{"formula": "gas-phase dissociative ionization e⁻ + CoFCl(tmeda) → CoF(tmeda) + Cl⁺ + 2 e⁻", "case": "tmeda: tetramethylethylenediamine", "xc": "B2GP-PLYP-D3(BJ)//ωB97X-D3(BJ)", "remark": "not checked against measurements; spin-contaminated", "E_th (thermochemical, 0 K) [eV]": 17.65}
{"formula": "gas-phase dissociative ionization e⁻ + TeMePh → TeMe + Ph⁺ + 2 e⁻", "xc": "r²SCAN-D4//ωB97X-D3(BJ)", "remark": "not checked against measurements", "E_th (thermochemical, 0 K) [eV]": 10.73}
{"formula": "gas-phase dissociative electron attachment e⁻ + MgCpPh → MgPh + Cp⁻", "xc": "PBE0-D3(BJ)//ωB97X-D3(BJ)", "remark": "not checked against measurements", "E_th (thermochemical, 0 K) [eV]": 1.73}
{"formula": "dissociative attachment process e + MoO₂Cl₂(AsH₃) → Cl⁻ + MoO₂Cl(AsH₃) in the gas phase", "xc": "CCSD(T)//ωB97X-D3(BJ)", "remark": "not checked against measurements; some of this molecule's thresholds have a large triples correction", "E_th (thermochemical, 0 K) [eV]": -0.10}
{"formula": "gas-phase dissociative ionization e⁻ + VCpF → VCp + F⁺ + 2 e⁻", "xc": "ωB97M-V//ωB97X-D3(BJ)", "remark": "not checked against measurements", "E_th (thermochemical, 0 K) [eV]": 24.13}
{"formula": "gas-phase dissociative ionization e⁻ + Te(NH2)(NHtBu) → Te(NH2) + NHtBu⁺ (rearranged) + 2 e⁻", "xc": "r²SCAN-D4//ωB97X-D3(BJ)", "remark": "not checked against measurements", "E_th (thermochemical, 0 K) [eV]": 6.97}
{"formula": "the gas-phase ion-pair formation e⁻ + Co(C2Me2)(CO)2(NO) → Co(C2Me2)(CO)(NO)⁻ + CO⁺ + e⁻", "case": "C2Me2: 2-butyne", "xc": "r²SCAN-D4//ωB97X-D3(BJ)", "remark": "not checked against measurements; the double hybrid and the other functionals disagree", "E_th (thermochemical, 0 K) [eV]": 14.12}
{"formula": "e⁻ + Nb(iPr)Cl₄ → NbCl₄ + iPr⁺ + 2 e⁻ (gas-phase DI)", "xc": "r²SCAN-D4//ωB97X-D3(BJ)", "remark": "not checked against measurements", "E_th (thermochemical, 0 K) [eV]": 8.79}
{"formula": "the gas-phase dissociative ionization e⁻ + SbMe2(NiPr2) → SbMe2⁺ + NiPr2 + 2 e⁻", "xc": "ωB97M-V//ωB97X-D3(BJ)", "remark": "not checked against measurements", "E_th (thermochemical, 0 K) [eV]": 9.67}
{"formula": "gas-phase dissociative electron attachment e⁻ + ScCl2(NEt2) → ScCl2⁻ + NEt2", "xc": "PBE0-D3(BJ)//ωB97X-D3(BJ)", "remark": "not checked against measurements", "E_th (thermochemical, 0 K) [eV]": 2.38}
{"formula": "the gas-phase dissociative ionization e⁻ + ScEt2(OH) → ScEt(OH)⁺ + C2H5 + 2 e⁻", "xc": "r²SCAN-D4//ωB97X-D3(BJ)", "remark": "not checked against measurements", "E_th (thermochemical, 0 K) [eV]": 8.16}
{"formula": "the gas-phase dissociative ionization e⁻ + Mo(allyl)2 → Mo(allyl)⁺ + allyl + 2 e⁻", "xc": "CCSD(T)//ωB97X-D3(BJ)", "remark": "not checked against measurements; a large triples correction; a ground state's spin is unsure", "E_th (thermochemical, 0 K) [eV]": 9.35}
{"formula": "gas-phase dissociative ionization e⁻ + Cr(CO)5(NCMe) → Cr(CO)4(NCMe)⁺ + CO + 2 e⁻", "case": "NCMe: acetonitrile", "xc": "ωB97M-V//ωB97X-D3(BJ)", "remark": "not checked against measurements; far from the other functionals; the double hybrid and the other functionals disagree; a ground state's spin is unsure", "E_th (thermochemical, 0 K) [eV]": 7.65}
{"formula": "gas-phase dissociative ionization e⁻ + BMe2(NMe2) → BMe2 + NMe2⁺ (rearranged) + 2 e⁻", "xc": "CCSD(T)//ωB97X-D3(BJ)", "remark": "not checked against measurements", "E_th (thermochemical, 0 K) [eV]": 11.07}
{"formula": "gas-phase dissociative ionization e⁻ + GaCl2(iPr-amd) → GaCl2 + iPr-amd⁺ (rearranged) + 2 e⁻", "case": "iPr-amd: N,N'-diisopropylacetamidinato", "xc": "ωB97M-V//ωB97X-D3(BJ)", "remark": "not checked against measurements", "E_th (thermochemical, 0 K) [eV]": 9.78}
{"formula": "the gas-phase dissociative ionization e⁻ + TiH(vinyl)3 → TiH(vinyl)2 + C2H3⁺ + 2 e⁻", "xc": "PBE0-D3(BJ)//ωB97X-D3(BJ)", "remark": "not checked against measurements", "E_th (thermochemical, 0 K) [eV]": 11.43}
{"formula": "gas-phase dissociative ionization e⁻ + Sn(Me-amd)2 → Sn(Me-amd) + Me-amd⁺ (rearranged) + 2 e⁻", "case": "Me-amd: N,N'-dimethylacetamidinato", "xc": "ωB97M-V//ωB97X-D3(BJ)", "remark": "not checked against measurements", "E_th (thermochemical, 0 K) [eV]": 11.30}
{"formula": "the gas-phase dissociative ionization e⁻ + SiF(OMe)3 → SiF(OMe)2⁺ + OCH3 + 2 e⁻", "xc": "CCSD(T)//ωB97X-D3(BJ)", "remark": "not checked against measurements", "E_th (thermochemical, 0 K) [eV]": 12.27}
{"formula": "gas-phase dissociative ionization e⁻ + CoCp(CO)(NCMe) → CoCp(NCMe)⁺ (rearranged) + CO + 2 e⁻", "case": "NCMe: acetonitrile", "xc": "ωB97M-V//ωB97X-D3(BJ)", "remark": "not checked against measurements; a ground state's spin is unsure", "E_th (thermochemical, 0 K) [eV]": 6.47}
{"formula": "gas-phase dissociative electron attachment e⁻ + Te(NHMe)(NEtMe) → Te(NHMe) + NEtMe⁻", "xc": "CCSD(T)//ωB97X-D3(BJ)", "remark": "not checked against measurements", "E_th (thermochemical, 0 K) [eV]": 1.26}
{"formula": "gas-phase ion-pair formation e⁻ + PdH(hfac) → Pd(hfac)⁺ + H⁻ + e⁻", "case": "hfac: hexafluoroacetylacetonato", "xc": "PBE0-D3(BJ)//ωB97X-D3(BJ)", "remark": "not checked against measurements", "E_th (thermochemical, 0 K) [eV]": 10.15}
{"formula": "gas-phase ionizing electron–MgCl(NiPr₂) collision yielding Cl + Mg(NiPr₂)⁺ + 2e with the ion in a rearranged structure", "xc": "r²SCAN-D4//ωB97X-D3(BJ)", "remark": "not checked against measurements", "E_th (thermochemical, 0 K) [eV]": 11.37}
{"formula": "gas-phase ion-pair formation e⁻ + Si(OMe)3(Me-amd) → Si(OMe)3⁺ + Me-amd⁻ + e⁻", "case": "Me-amd: N,N'-dimethylacetamidinato", "xc": "PBE0-D3(BJ)//ωB97X-D3(BJ)", "remark": "not checked against measurements", "E_th (thermochemical, 0 K) [eV]": 8.79}
{"formula": "gas-phase dissociative ionization e⁻ + Sb(SiMe3)Cl2 → Sb(SiMe3)Cl + Cl⁺ + 2 e⁻", "xc": "r²SCAN-D4//ωB97X-D3(BJ)", "remark": "not checked against measurements", "E_th (thermochemical, 0 K) [eV]": 16.38}